Relaxed structures from a DFT study of interstitial H near the interface of SiO2 on 4H-SiC(1-100)

They can include metastable forms and reference structures, such as a clean host or a free molecule. Learned potentials proposed many of the starting structures, and made any amorphous part.

A periodic cell (C80H5O69Si112, net moment 1 μB), relaxed in r2SCAN:
266
Lattice="12.3112 0 0 0 10.0772 0 -0.1149 0.7693 25.09" pbc="T T T"
Si 7.613 5.191 0.219
Si 4.519 5.277 0.192
C 1.466 7.18 0.207
C 4.591 7.188 0.174
H 3.021 10.032 0.178
Si 1.462 5.29 0.298
C 10.722 7.021 0.331
Si 10.722 5.13 0.354
C 7.627 7.012 0.522
Si 3.008 2.785 1.118
C 9.137 4.535 1.142
C 6.057 4.566 1.056
Si 3.027 7.761 1.123
Si 9.178 7.762 1.148
Si 12.275 2.644 1.151
Si 6.072 2.691 1.151
Si 9.168 2.691 1.222
C 12.286 4.533 1.166
C 3.014 4.678 1.184
Si 6.092 7.775 1.157
Si 12.256 7.75 1.172
C 3.022 9.629 1.201
C 12.213 9.629 1.185
C 6.134 9.659 1.189
C 9.171 9.655 1.177
Si 1.476 0.191 2.039
Si 4.563 0.208 2.041
C 1.508 2.085 2.025
C 4.525 2.103 2.014
Si 7.646 0.19 2.097
Si 10.704 0.182 2.092
C 7.616 2.085 2.069
C 10.726 2.078 2.072
Si 6.088 5.221 2.889
Si 9.167 5.22 2.917
Si 12.268 5.2 2.945
Si 3.025 5.251 2.949
C 3.029 7.14 2.919
C 6.09 7.12 2.934
C 9.204 7.117 2.936
C 12.271 7.101 2.937
Si 1.494 2.707 3.815
Si 4.549 2.712 3.806
Si 7.636 2.71 3.83
Si 10.726 2.705 3.833
C 1.494 4.596 3.842
C 4.563 4.6 3.813
C 7.629 4.599 3.805
C 10.714 4.592 3.818
Si 1.492 7.748 3.824
Si 7.651 7.736 3.817
Si 10.733 7.734 3.833
Si 4.561 7.756 3.822
C 1.48 9.636 3.823
C 4.568 9.645 3.821
C 7.652 9.625 3.853
C 10.721 9.623 3.853
Si 3.024 0.188 4.708
Si 6.106 0.188 4.714
Si 9.189 0.183 4.736
Si 12.262 0.186 4.724
C 3.022 2.083 4.706
C 6.095 2.083 4.693
C 9.184 2.082 4.719
C 12.265 2.083 4.712
Si 1.49 5.227 5.618
Si 4.57 5.229 5.591
Si 7.646 5.229 5.589
Si 10.724 5.227 5.597
C 1.495 7.122 5.611
C 4.57 7.125 5.6
C 7.658 7.12 5.597
C 10.734 7.118 5.61
Si 3.024 2.707 6.477
Si 6.109 2.706 6.462
Si 9.195 2.708 6.493
Si 12.261 2.709 6.486
C 3.035 4.597 6.501
C 6.106 4.595 6.469
C 9.191 4.597 6.485
C 12.255 4.598 6.501
Si 3.037 7.744 6.498
Si 6.119 7.747 6.48
Si 9.196 7.745 6.495
Si 12.265 7.744 6.505
C 3.028 9.633 6.489
C 6.117 9.634 6.487
C 9.2 9.634 6.508
C 12.265 9.633 6.501
C 4.573 2.08 7.331
C 1.48 2.082 7.365
C 7.65 2.082 7.357
C 10.736 2.09 7.401
Si 1.489 10.265 7.382
Si 4.574 10.261 7.36
Si 7.659 10.265 7.377
Si 10.737 10.268 7.401
Si 6.112 5.226 8.238
Si 3.042 5.225 8.288
Si 9.199 5.23 8.265
Si 12.252 5.228 8.284
C 3.048 7.12 8.283
C 6.135 7.119 8.252
C 9.203 7.124 8.274
C 12.264 7.121 8.293
Si 1.475 2.701 9.134
Si 4.583 2.706 9.085
Si 7.654 2.709 9.125
C 7.647 4.597 9.101
C 4.587 9.618 9.129
Si 10.742 2.716 9.191
C 1.479 4.591 9.156
C 4.599 4.596 9.173
C 10.719 4.607 9.214
Si 1.503 7.746 9.162
Si 4.613 7.734 9.15
Si 7.667 7.75 9.159
Si 10.723 7.751 9.19
C 1.49 9.633 9.163
C 7.672 9.635 9.152
C 10.748 9.64 9.184
C 3.041 2.05 9.918
C 6.101 2.071 9.962
C 9.187 2.08 10.026
Si 3.051 10.229 10.014
Si 6.121 10.264 10.001
C -0.024 2.102 10.119
Si -0.032 10.276 10.094
Si 9.209 10.274 10.055
Si 7.645 5.237 10.847
Si 1.479 5.239 10.923
C 1.513 7.13 10.939
C 4.661 7.115 10.939
C 7.678 7.135 10.946
Si 4.644 5.221 10.986
Si 10.717 5.26 11.021
C 10.71 7.154 11.002
Si 3.03 2.702 11.615
Si 6.065 2.678 11.714
C 3.03 4.59 11.75
Si 9.207 2.686 11.796
C 9.122 4.562 11.772
Si 3.106 7.7 11.782
Si -0.032 7.771 11.815
Si 6.172 7.801 11.843
C 3.07 9.571 11.799
C 6.135 9.675 11.771
Si -0.019 2.759 11.939
C 6.207 4.551 11.863
C -0.048 4.655 11.935
Si 9.174 7.818 11.885
C -0.021 9.633 11.894
C 9.219 9.695 11.85
C 4.514 2.09 12.585
C 7.601 2.115 12.634
C 1.611 2.052 12.662
C 10.729 2.092 12.725
Si 1.569 10.224 12.699
Si 4.588 10.278 12.656
Si 7.646 10.328 12.683
Si 10.761 10.297 12.805
O 8.707 4.943 13.145
O 3.276 6.929 13.24
O -0.061 7.119 13.32
Si 7.165 4.447 13.521
Si 2.991 5.335 13.456
O 6.385 7.497 13.475
O 8.977 7.563 13.52
Si 0.086 5.52 13.615
H 10.655 2.485 13.749
O 7.31 2.835 13.888
O 2.133 2.523 13.962
Si 3.779 2.776 14.12
H 4.622 9.825 14.062
O 1.563 5.245 14.201
O 1.744 9.719 14.232
O 7.61 9.72 14.201
O 4.019 4.405 14.319
Si 7.66 8.09 14.35
O 10.841 9.845 14.385
O 11.377 5.128 14.801
O 6.697 5.128 14.872
O 4.253 2.072 15.47
Si 1.789 9 15.675
O 2.818 7.738 15.763
O 7.671 7.813 15.948
Si 11.214 9.407 15.905
O 0.265 8.523 15.97
Si 11.361 4.675 16.349
O 11.089 3.076 16.364
Si 6.151 5.17 16.385
O 5.131 6.43 16.416
O 9.996 8.633 16.597
Si 4.053 7.547 16.809
O 2.31 10.098 16.764
O 11.519 0.597 16.852
Si 4.234 2.848 16.891
O 5.516 3.798 16.956
O 2.981 3.863 17.009
O 4.675 9.058 17.047
O 0.474 4.923 17.123
O 10.148 5.4 17.109
Si 8.552 8.325 17.249
O 7.447 5.269 17.299
Si 11.738 2.051 17.434
O 0.984 2.416 17.683
Si 3.637 10.165 17.705
Si 1.581 3.924 17.791
O 4.2 1.595 17.923
Si 8.832 5.513 18.041
O 7.862 9.615 18.003
O 3.402 7.112 18.233
O 8.731 7.126 18.362
O 11.062 2.287 18.879
O 8.921 4.365 19.198
O 3.292 9.597 19.188
O 1.925 4.331 19.314
O 9.797 9.829 19.545
Si 8.201 10.19 19.514
Si 3.543 8.034 19.556
O 8.01 1.758 19.799
O 12.201 8.331 19.965
O 5.053 7.867 20.091
Si 8.641 3.225 20.35
Si 11.382 2.242 20.471
Si 11.062 9.402 20.469
O 2.428 7.545 20.585
O 7.268 9.299 20.557
Si 1.306 4.412 20.805
O 11.781 0.723 20.872
O 0.521 5.834 20.919
Si 0.859 7.42 20.936
O 0.257 3.201 20.97
O 9.999 2.774 21.118
Si 6.289 8.082 21.086
O 7.062 6.665 21.266
O 7.842 4.121 21.484
O 10.343 8.67 21.667
O 2.499 4.201 21.912
Si 7.915 5.604 22.169
O 9.404 6.294 22.265
O 0.681 7.973 22.435
O 5.637 8.348 22.572
Si 9.717 7.801 22.813
O 2.976 8.939 23.111
H 7.455 8.34 23.256
O 8.391 8.53 23.364
Si 2.752 4.529 23.478
Si 1.417 8.793 23.605
Si 4.509 8.906 23.624
O 7.399 5.547 23.716
O 0.774 10.306 23.676
O 4.961 10.48 23.741
O 4.098 5.44 23.759
O 10.472 0.829 23.873
O 7.608 0.91 23.881
O 1.451 5.428 23.882
H 10.658 5.439 24.049
O 10.797 8.045 24.005
Si 11.965 1.02 24.552
Si 6.141 1.119 24.583
Si 9.052 1.191 24.597
O 2.85 3.277 24.553
O 12.19 2.641 24.76
O 5.921 2.727 24.76
O 9.077 2.817 24.809

A periodic cell (C80H5O69Si112, charge +1), relaxed in HSE06:
266
Lattice="12.3112 0 0 0 10.0772 0 -0.1149 0.7693 25.09" pbc="T T T"
C 7.676 7.073 0.244
C 1.449 7.208 0.22
C 4.552 7.243 0.245
H 3 10.041 0.171
Si 7.626 5.157 0.266
Si 10.695 5.164 0.326
Si 1.435 5.33 0.309
Si 4.521 5.378 0.255
C 10.648 7.053 0.264
Si 6.072 2.686 1.143
Si 3.031 2.822 1.107
C 6.035 4.584 1.057
C 12.262 4.562 1.147
C 3.017 4.714 1.143
Si 6.131 7.789 1.135
Si 12.21 7.783 1.119
Si 12.27 2.672 1.15
C 9.143 4.558 1.18
Si 2.987 7.796 1.168
Si 9.169 7.77 1.193
C 3.014 9.658 1.201
C 6.143 9.668 1.171
C 9.166 9.669 1.188
C 12.208 9.662 1.186
Si 9.173 2.713 1.25
Si 1.469 0.219 2.042
Si 4.565 0.22 2.034
C 1.52 2.119 1.997
C 4.526 2.119 2.002
Si 7.646 0.206 2.105
Si 10.701 0.2 2.104
C 7.611 2.102 2.07
C 10.732 2.095 2.077
Si 6.082 5.232 2.908
Si 9.168 5.23 2.945
Si 12.25 5.222 2.934
C 6.115 7.127 2.897
C 9.18 7.125 2.945
C 12.239 7.121 2.894
C 3.014 7.158 2.93
Si 3.023 5.277 2.95
Si 1.497 2.723 3.805
Si 4.547 2.721 3.805
Si 7.631 2.717 3.838
Si 10.728 2.717 3.842
C 1.488 4.614 3.816
C 4.554 4.613 3.804
C 7.622 4.606 3.807
C 10.715 4.604 3.823
Si 7.645 7.749 3.831
Si 10.722 7.747 3.832
Si 1.467 7.765 3.816
Si 4.569 7.769 3.807
C 1.475 9.654 3.813
C 4.571 9.656 3.806
C 7.647 9.637 3.853
C 10.717 9.635 3.854
Si 3.022 0.196 4.703
Si 6.102 0.199 4.716
Si 9.187 0.193 4.741
Si 12.261 0.198 4.726
C 3.021 2.093 4.693
C 6.089 2.092 4.689
C 9.183 2.091 4.714
C 12.271 2.095 4.702
Si 1.488 5.237 5.61
Si 4.567 5.237 5.593
Si 7.642 5.235 5.598
Si 10.726 5.235 5.604
C 1.486 7.131 5.593
C 4.575 7.132 5.578
C 7.654 7.126 5.595
C 10.733 7.125 5.601
Si 3.024 2.711 6.475
Si 6.106 2.71 6.465
Si 9.196 2.712 6.495
Si 12.267 2.713 6.486
C 3.032 4.603 6.488
C 6.101 4.599 6.463
C 9.191 4.601 6.479
C 12.259 4.602 6.493
Si 3.035 7.749 6.483
Si 12.264 7.75 6.504
Si 6.117 7.752 6.479
Si 9.197 7.75 6.494
C 3.029 9.637 6.475
C 6.114 9.639 6.48
C 9.202 9.639 6.503
C 12.269 9.638 6.494
C 4.57 2.082 7.326
C 7.648 2.085 7.348
C 1.485 2.083 7.36
C 10.741 2.093 7.39
Si 1.495 10.266 7.381
Si 4.572 10.264 7.359
Si 7.659 10.269 7.371
Si 10.744 10.271 7.4
Si 6.111 5.226 8.238
C 6.135 7.118 8.239
Si 3.043 5.224 8.284
Si 9.202 5.23 8.265
Si 12.258 5.227 8.284
C 3.05 7.118 8.263
C 9.208 7.124 8.263
C 12.27 7.12 8.282
Si 1.484 2.695 9.137
Si 4.582 2.703 9.086
Si 7.654 2.708 9.121
C 1.485 4.585 9.149
C 7.648 4.595 9.093
Si 4.613 7.73 9.141
Si 7.67 7.749 9.144
C 4.587 9.614 9.12
C 7.676 9.635 9.135
Si 10.75 2.712 9.186
C 4.599 4.592 9.165
C 10.724 4.604 9.206
Si 1.509 7.74 9.157
Si 10.731 7.748 9.182
C 1.501 9.627 9.156
C 10.762 9.638 9.175
C 3.047 2.042 9.925
C 6.1 2.069 9.956
C 9.191 2.079 10.007
Si 3.056 10.222 10.023
Si 6.124 10.262 9.987
Si 9.218 10.274 10.036
C -0.016 2.092 10.11
Si -0.011 10.266 10.096
Si 7.647 5.23 10.845
Si 1.488 5.226 10.921
C 1.524 7.117 10.932
C 4.665 7.104 10.922
C 7.683 7.13 10.919
Si 4.648 5.211 10.984
Si 10.721 5.25 11.017
C 10.72 7.145 10.981
Si 3.039 2.683 11.634
Si 6.066 2.67 11.716
C 3.038 4.574 11.748
C 6.145 9.67 11.745
Si 9.212 2.681 11.779
C 9.122 4.56 11.777
Si 3.117 7.684 11.779
Si -0.024 7.752 11.81
Si 6.179 7.797 11.815
Si 9.182 7.816 11.848
C 3.084 9.557 11.807
C 9.235 9.691 11.817
Si -0.005 2.739 11.932
C 6.21 4.544 11.861
C -0.04 4.636 11.919
C 0.013 9.616 11.897
C 4.521 2.08 12.614
C 7.61 2.112 12.616
Si 7.66 10.326 12.643
C 1.621 2.031 12.687
C 10.735 2.078 12.701
Si 4.609 10.267 12.655
Si 1.602 10.198 12.754
Si 10.782 10.284 12.768
O 8.703 4.926 13.133
O 3.291 6.91 13.23
O 12.232 7.083 13.306
O 6.394 7.482 13.438
Si 7.17 4.424 13.528
Si 3 5.318 13.455
O 8.983 7.555 13.471
Si 0.088 5.488 13.604
H 10.659 2.461 13.728
O 7.329 2.809 13.861
O 2.126 2.527 13.96
H 4.67 9.802 14.053
Si 3.768 2.759 14.164
O 1.569 5.243 14.182
O 7.621 9.717 14.152
O 4.002 4.386 14.343
Si 7.669 8.091 14.29
O 1.859 9.706 14.3
O 10.9 9.811 14.326
O 11.403 5.037 14.787
O 6.688 5.057 14.9
O 4.18 2.046 15.534
Si 1.884 8.947 15.745
O 2.889 7.656 15.842
Si 11.288 9.405 15.845
O 7.694 7.829 15.879
O 0.333 8.519 15.968
Si 11.396 4.709 16.369
Si 6.211 5.045 16.443
O 10.059 8.643 16.518
O 11.015 3.146 16.563
O 5.153 6.268 16.56
O 11.572 0.644 16.718
Si 4.081 7.394 16.932
Si 4.29 2.719 17
O 5.612 3.641 17
O 2.402 9.925 16.953
O 0.561 4.921 17.051
O 10.241 5.577 17.079
Si 8.581 8.445 17.119
O 4.753 8.866 17.208
O 3.101 3.791 17.259
O 7.548 5.201 17.301
Si 11.768 2.026 17.451
O 1.011 2.419 17.625
O 7.961 9.852 17.688
Si 1.597 3.914 17.807
Si 3.743 9.962 17.896
O 4.282 1.42 18.002
Si 8.907 5.68 17.989
O 3.379 6.925 18.332
O 8.68 7.277 18.264
O 11.201 2.037 18.953
Si 8.111 10.564 19.16
O 9.111 4.687 19.263
O 8.136 2.136 19.383
O 1.71 4.367 19.357
O 3.455 9.311 19.39
O 9.551 9.936 19.577
Si 3.03 7.754 19.666
O 1.456 7.742 19.977
O 6.854 10.005 20.012
Si 8.748 3.422 20.215
Si 11.345 2.094 20.553
O 11.247 8.046 20.594
Si 1.134 4.335 20.849
Si 10.414 9.427 20.824
H 6.601 10.47 20.808
O 3.721 6.912 20.917
O 10.015 2.856 21.045
Si 0.321 7.327 21.037
O 0.283 2.984 21.067
O 0.276 5.696 21.114
O 11.435 10.66 21.145
O 7.866 4.079 21.43
O 6.067 5.795 21.666
O 2.423 4.212 21.887
O 9.293 9.161 21.962
Si 4.768 6.604 22.08
O 8.665 6.63 22.12
Si 7.56 5.432 22.247
O 0.683 7.899 22.502
O 5.233 7.995 22.697
Si 9.006 7.978 22.997
O 2.899 9.067 23.182
Si 2.683 4.581 23.416
O 4.05 5.698 23.477
Si 1.358 8.816 23.623
Si 4.411 8.94 23.71
O 0.702 10.311 23.672
O 5.078 10.418 23.659
O 7.652 0.946 23.867
O 10.47 0.884 23.909
O 7.423 5.28 23.857
O 1.437 5.473 23.889
O 10.36 8.041 23.927
H 10.577 5.479 24.009
O 7.718 8.287 23.96
O 2.989 3.415 24.508
Si 6.183 1.109 24.565
Si 11.954 1.067 24.568
Si 9.062 1.24 24.624
O -0.095 2.681 24.756
O 5.915 2.711 24.753
O 9.082 2.856 24.837
